{"formula": "Y4MgI", "sg": "P-6m2", "xc": "DFT-r2SCAN", "bulk modulus [GPa]": 41}